Calculated properties

r2SCAN meta-GGA predicts that Sc4Hf2Tc3Al3 (P4/mmm) has a bulk modulus B of 113 GPa. r2SCAN+U predicts that MgCoAlO4 (Imma) has a bulk modulus B of 207 GPa.